{"formula": "zinc-blende aluminium arsenide", "sg": "F4̄3m", "case": "-1.2% uniaxial strain along [001]", "xc": "PBE", "hole mass (harmonic mean over directions) [m_e]": 0.259, "energy relative to the unstrained cell [meV/atom]": 0.773, "uniaxial stress, positive in tension [GPa]": -0.847}